Calculated properties

We ran GW (G₀W₀@r2SCAN) on BaSrSc4O8 (F-43m) and found that its calculated Eg^dir is 5.861 eV.
When Zn3SSeTe (Imm2) (+1.5% uniaxial strain along [010]) is calculated with r²SCAN, the V/N is 24 A^3/atom.
When Au5Zn3 (P4/mmm) (at 5 GPa) is calculated with r²SCAN, the volume change is -3.296 %.
We ran r²SCAN on Pd6Cu2Zn (Fmmm) and found that its electronic density of states near the Fermi level (within about 0.2 eV) is 0.710 states/eV per atom, its arithmetic mean of the Voigt and Reuss shear moduli is 53.12 GPa, its VRH Young's modulus is 144.6 GPa, its Poisson's ratio νH in the Hill approximation is 0.361, its speed of sound (longitudinal, polycrystalline) is 4.720 km/s and its shear sound speed (polycrystalline) is 2.198 km/s.
When D022 VPt3 (I4/mmm) is calculated with GGA-PBEsol, the orbital moment m_orb of the most strongly magnetic element is 0.047 μ_B.
When chalcopyrite CdSiAs2 (I-42d) is calculated with HSE (remark: doubtful: it includes the strain energy of another functional's geometry), the formation enthalpy is -0.2 eV per atom. Experiment gives it a formation enthalpy of -74.5 kJ/mol, or -0.193 eV/atom.
We ran rVV10 on Mg2ScAs2 (P-3m1) (ε_biax = -1% in the (10-10) plane) and found that its V/N is 21 A^3/atom.
When GeO2 (Fm-3m) is calculated with HSE, the mass density is 6.587 g/cc, the average nearest-neighbor distance is 2.046 Å, the cell parameter a is 4.725 Å and the shortest distance between germanium and a neighbouring atom is 2.046 Å. Measurements on GeO2 (amorphous, vitreous) find a density of 3.637 g/cm³ (298 K).
When CrSnO2 (P6_3/mmc) (udud magnetic order) is calculated with MS0, the max. atomic spin moment ms is 2.864 μ_B and the total energy with respect to the solution started from parallel spins is 1.384 meV per Cr atom.
When C16H8F2N2Te2 (P2_1/c) is calculated with rVV10, the electronic density of states near the Fermi level (within about 0.4 eV) is 0.062 states/eV per atom.
We ran MACE-MPA-0 (machine-learned potential) on CoPd5C2 (C2) and found that its incompressibility is 140 GPa.
When Ba2GaNbO6 (P4/mmm) (-0.8% uniaxial strain along [100]) is calculated with r²SCAN (remark: doubtful), the average electron effective mass is 0.45 m_0.